Computed values

When SiC (P63mc) is measured, the formation enthalpy is -66.6 kJ/mol (4H). 4H-SiC (space group P6₃mc) (initially P63mc, polymorph 2) was studied in r²SCAN, where its formation energy equals -0.36 eV/atom.
Within PBEsol, Na₃BrI₂ (space group P4/mmm) is found to have an orientationally averaged effective hole mass (harmonic average) of 0.682 mₑ.
Within PBE, InGaAsSb (space group P3m1) (-3.6% (0001) biaxial strain) is found to have an average DOS within approximately ±0.2 eV of the Fermi level of 0.173 states/eV per atom, a mean Fermi speed of 3.600 10⁵ m/s, a strain energy per atom of 23.90 meV per atom and an average in-plane stress (σxx + σyy)/2 (tensile > 0) of -3.562 GPa.
Within r²SCAN+D4, MgZn₄O₅ (space group C2/m) (under uniaxial strain of +2.25% in the [001] direction, other dimensions fixed) is found to have a conduction-band effective mass of 0.24 mₑ.
Experimentally, RuS2 (pyrite, Pa-3) has a band gap of 1.3 eV (indirect, approximate, optical absorption). RuS₂ (space group Pnnm) was studied in SCAN, where its calculated electronic band gap equals 0.97 eV.
cubic BaSnO3 (space group Pm-3m) (-1% uniaxial strain along [001]) was studied in PBE+SOC (remark: doubtful), where its orientationally averaged effective hole mass (harmonic average) equals 0.979 mₑ.
In the lab, unstrained HfO2 (phase not stated) shows an electronic permittivity of 4 (refractive index squared). Within r²SCAN, rutile HfO2 (space group P42/mnm) (+3.6% uniaxial strain along [100]) is found to have a mean electronic dielectric constant ε∞ of 4.367.
CdZnMo₂O₈ (space group P2) (ε_biax = +1.6% in the (100) plane, all other strains zero) was studied in PBEsol, where its strain energy per atom equals 3.762 meV per atom and its average in-plane stress (σxx + σyy)/2 (tensile > 0) equals 4.185 GPa.
Within PBEsol, Ge₂Sb₂SeTe₄ (space group Cm) (-1.6% (001) biaxial strain) is found to have a V/N of 28.2 Å^3/atom.
Pt₂Al₃ (space group P3̄m1) (under 8 GPa pressure) was studied in revTPSS, where its average DOS within approximately ±0.2 eV of the Fermi level equals 0.170 states/eV per atom.
Ir₆PbGe (space group P6̄m2) was studied in SevenNet-l3i5 (machine-learned potential), where its formation energy equals 0.27 eV/atom.
Within rev-vdW-DF2, Pb2ZnO3 (space group P4mm) is found to have a formation energy of -1.20 eV/atom.
Within PBEsol, Sr₂FeCuO₆ (space group Fm3̄m) (uniaxial [111] strain of -1.2%) (remark: doubtful) is found to have an avg. transverse strain εT of 0.344 %.
Within MACE-MPA-0 (machine-learned potential), Fe₂IrNi₂ (space group R3̄m) (remark: not the ground state; without LO-TO splitting) is found to have a highest phonon wavenumber at q = 0 (without LO–TO splitting) of 253 1/cm.
Within PBEsol, Ge₂SSe₃ (space group C2) (+2.4% (001) biaxial strain) is found to have a conduction-band effective mass of 0.60 mₑ.
HfZrSe₄ (space group P2₁/m) (uniaxial [100] strain of -3%) was studied in GW (G0W0 from PBE), where its calculated lowest direct band-gap energy E_dir equals 1.448 eV.